[r²SCAN] Hf3TaSb4 in #146: calculated electronic band gap = 0.00 eV